{"compound": "amorphous Ga-Zn-O with Ga:Zn = 5:1", "system": "mean spectrum of 8 random O atoms, defect-free, quenched sample 4, 1 eV broadening, energy scale calibrated to ZnO's measured peak", "method": "r2SCAN with half a core hole", "remark": "not checked against measurements; a learned potential made the glass", "O K-edge peak absorption cross section (single peak) [Mb]": 1.10}
{"compound": "a-In–Ga–Zn–O with cation ratio In:Ga:Zn = 2:1:2", "system": "O atom (neighbours Ga at 1.98 Å (which has 5 O), Zn at 2.00 Å (4 O), In at 2.10 Å (5 O), Zn at 2.13 Å (5 O)), defect-free, quenched sample 6, 1 eV broadening, energy scale calibrated to ZnO's measured peak", "method": "r2SCAN with half a core hole", "remark": "not checked against measurements; a learned potential made the glass", "O K-edge σ_abs at peak 1 of 2 [Mb]": 1.16, "O K-edge absorption cross section at the 2nd of 2 peaks [Mb]": 0.78}
{"compound": "a-In–Ga–Zn–O with cation ratio In:Ga:Zn = 1:4:1", "system": "O atom (neighbours Ga at 1.93 Å (which has 4 O), Zn at 1.97 Å (4 O), In at 2.24 Å (5 O), In at 2.25 Å (4 O); 2.79 Å from the defect) at an O vacancy (charge 0; the missing O was bonded to 1 In and 2 Ga; nearest metals In at 1.1 Å, Ga at 1.5 Å, Ga at 3.2 Å, Ga at 3.3 Å and Ga at 3.4 Å), 1 eV broadening, energy scale calibrated to ZnO's measured peak", "method": "LAK with a full core hole on r2SCAN geometries", "remark": "not checked against measurements; a learned potential made the glass; includes a lasting rearrangement of the glass", "O K-edge σ_abs at peak 1 of 4 [Mb]": 0.91, "O K-edge absorption cross section at the 2nd of 4 peaks [Mb]": 0.76, "O K-edge absorption cross section at the 3rd of 4 peaks [Mb]": 0.99, "O K-edge absorption cross section at the 4th of 4 peaks [Mb]": 0.51}
{"compound": "amorphous In-Zn-O with In:Zn = 1:2", "system": "O atom (neighbours Zn at 1.98 Å (which has 4 O), In at 2.10 Å (5 O), Zn at 2.12 Å (5 O), In at 2.23 Å (5 O)), defect-free, quenched sample 4, 1 eV broadening, energy scale calibrated to ZnO's measured peak", "method": "r2SCAN with half a core hole", "remark": "not checked against measurements; a learned potential made the glass", "O K-edge σ_abs at peak 1 of 4 [Mb]": 1.00, "O K-edge absorption cross section at the 2nd of 4 peaks [Mb]": 1.07, "O K-edge absorption cross section at the 3rd of 4 peaks [Mb]": 0.57, "O K-edge absorption cross section at the 4th of 4 peaks [Mb]": 0.50}
{"compound": "a-In–Ga–Zn–O with cation ratio In:Ga:Zn = 2:2:1", "system": "O atom (neighbours Ga at 1.86 Å (which has 4 O), Ga at 1.90 Å (5 O), In at 2.14 Å (6 O)), defect-free, quenched sample 6, 1 eV broadening, energy scale calibrated to ZnO's measured peak", "method": "r2SCAN with a full core hole", "remark": "not checked against measurements; a learned potential made the glass", "O K-edge σ_abs at peak 1 of 3 [Mb]": 1.12, "O K-edge absorption cross section at the 2nd of 3 peaks [Mb]": 0.84, "O K-edge absorption cross section at the 3rd of 3 peaks [Mb]": 0.40}
{"compound": "Ga2O3 in the amorphous state", "system": "mean spectrum of 8 random O atoms, defect-free, quenched sample 6, 1 eV broadening, energy scale calibrated to ZnO's measured peak", "method": "r2SCAN with half a core hole", "remark": "not checked against measurements; a learned potential made the glass", "O K-edge σ_abs at peak 1 of 2 [Mb]": 0.98, "O K-edge absorption cross section at the 2nd of 2 peaks [Mb]": 1.07}
{"compound": "underdense amorphous InGaZnO4 of density 5.53 g/cm³", "system": "mean spectrum of 8 random O atoms, defect-free, quenched sample 7, 1 eV broadening, energy scale calibrated to ZnO's measured peak", "method": "LAK with a full core hole on r2SCAN geometries", "remark": "not checked against measurements; a learned potential made the glass", "O K-edge peak absorption cross section (single peak) [Mb]": 0.97}
{"compound": "amorphous Ga-Zn oxide (Ga:Zn = 1:1)", "system": "O atom (neighbours Ga at 1.79 Å (which has 4 O), Zn at 1.96 Å (4 O), Zn at 1.99 Å (4 O)), defect-free, quenched sample 4, 1 eV broadening, energy scale calibrated to ZnO's measured peak", "method": "r2SCAN with a full core hole", "remark": "not checked against measurements; a learned potential made the glass", "O K-edge σ_abs at peak 1 of 4 [Mb]": 1.02, "O K-edge absorption cross section at the 2nd of 4 peaks [Mb]": 0.91, "O K-edge absorption cross section at the 3rd of 4 peaks [Mb]": 0.41, "O K-edge absorption cross section at the 4th of 4 peaks [Mb]": 0.40}
{"compound": "amorphous Ga-Zn-O with Ga:Zn = 1:2", "system": "O atom (of a hydroxyl; neighbours Ga at 1.92 Å (which has 4 O), Zn at 2.01 Å (4 O), Zn at 2.28 Å (5 O); H at 1.025 Å; 1.02 Å from the defect) at interstitial H (charge +1; as a hydroxyl; nearest metals Ga at 2.2 Å, Ga at 2.4 Å, Zn at 2.5 Å, Zn at 2.7 Å and Zn at 2.9 Å), 1 eV broadening, energy scale calibrated to ZnO's measured peak", "method": "LAK with a full core hole on r2SCAN geometries", "remark": "not checked against measurements; a learned potential made the glass", "O K-edge peak absorption cross section (single peak) [Mb]": 1.30}
{"compound": "amorphous Ga-Zn-O with Ga:Zn = 2:1", "system": "O atom (neighbours Ga at 1.83 Å (which has 4 O), Ga at 1.89 Å (4 O), Ga at 1.91 Å (5 O)), defect-free, quenched sample 7, 1 eV broadening, energy scale calibrated to ZnO's measured peak", "method": "LAK with a full core hole on r2SCAN geometries", "remark": "not checked against measurements; a learned potential made the glass", "O K-edge σ_abs at peak 1 of 2 [Mb]": 1.32, "O K-edge absorption cross section at the 2nd of 2 peaks [Mb]": 0.71}
{"compound": "amorphous In-Ga-O with In:Ga = 1:1", "system": "O atom (neighbours Ga at 1.93 Å (which has 5 O), In at 2.05 Å (5 O), In at 2.17 Å (6 O)), defect-free, quenched sample 7, 1 eV broadening, energy scale calibrated to ZnO's measured peak", "method": "r2SCAN with half a core hole", "remark": "not checked against measurements; a learned potential made the glass", "O K-edge σ_abs at peak 1 of 4 [Mb]": 0.86, "O K-edge absorption cross section at the 2nd of 4 peaks [Mb]": 0.96, "O K-edge absorption cross section at the 3rd of 4 peaks [Mb]": 0.97, "O K-edge absorption cross section at the 4th of 4 peaks [Mb]": 0.37}
{"compound": "a-In–Ga–Zn–O with cation ratio In:Ga:Zn = 5:1:3", "system": "O atom (of a hydroxyl; neighbours In at 2.12 Å (which has 5 O), In at 2.25 Å (6 O), In at 2.44 Å (6 O); H at 1.042 Å; 1.04 Å from the defect) at interstitial H (charge +1; as a hydroxyl; nearest metals In at 2.6 Å, In at 2.6 Å, In at 2.7 Å, In at 2.7 Å and In at 2.8 Å), 1 eV broadening, energy scale calibrated to ZnO's measured peak", "method": "LAK with a full core hole on r2SCAN geometries", "remark": "not checked against measurements; a learned potential made the glass", "O K-edge σ_abs at peak 1 of 4 [Mb]": 0.77, "O K-edge absorption cross section at the 2nd of 4 peaks [Mb]": 0.78, "O K-edge absorption cross section at the 3rd of 4 peaks [Mb]": 1.29, "O K-edge absorption cross section at the 4th of 4 peaks [Mb]": 0.41}